crystal	space group	system	functional	remark	result
tetragonal LaMnFePb2	No. 119	-	HSE06 hybrid DFT	not the ground state	mean density of states in a window of roughly ±0.2 eV centred on E_F 0.362 states/eV per atom; spin polarisation of the electronic states near the Fermi level -30.73 %; largest atomic spin magnetic moment 4.409 Bohr magnetons
tetragonal ScPtAg	No. 107	-	r2SCAN meta-GGA	-	E_form -0.78 eV atom⁻¹
cubic MgZnIn2F6	No. 225	-	vdW-DF3-opt1	without LO-TO splitting	highest-frequency Γ mode without LO–TO splitting 469 cm⁻¹
monoclinic Sr3YSi4	No. 8	-	r2SCAN meta-GGA	-	mean density of states in a window of roughly ±0.4 eV centred on E_F 0.508 states/eV per atom; mixing enthalpy with respect to Cmcm YSi and Cmcm SrSi 76.96 meV atom⁻¹
cubic K2ZrWO6	No. 225	-	MS-B86bl	-	cell volume per atom 13.4 Å³ per atom
tetragonal Ag2ZnSiTe4	No. 121	-	MN15-L	-	electron effective mass m* 0.11 m_0
cubic Sc3Al	No. 221	-	mBEEF	-	E_form -0.24 eV atom⁻¹
monoclinic AlGaS2F2	No. 6	-	HSE06+D3	-	cell volume per atom 19.4 Å³ per atom
tetragonal Ga2SbBi	No. 122	-	PET-OMAD-S (machine-learned potential)	-	G_H 21.29 GPa; Hill-averaged Young's modulus 54.85 GPa; elastic constant C11 61.29 GPa; elastic constant C12 34.20 GPa; elastic constant C13 34.09 GPa; elastic constant C33 61.45 GPa
cubic CoN (cobalt mononitride)	No. 216	P = 9 GPa	DFT (PBEsol)	-	mean density of states in a window of roughly ±0.2 eV centred on E_F 0.685 states/eV per atom; Fermi-surface average of v_F 5.156 10⁵ m/s
rhombohedral Y2MoAl3	No. 166	-	r2SCAN meta-GGA	-	ab-plane electron-phonon resistivity at 300 K 61.59 μΩ-cm; 300 K lattice-scattering resistivity along c 59.14 μΩ-cm; λ_ep 0.550; electronic mean free path at T = 300 K 3.276 nm
tetragonal Al2PBi	No. 122	-	DFT (PBEsol)	without LO-TO splitting	highest-frequency Γ mode without LO–TO splitting 418 cm⁻¹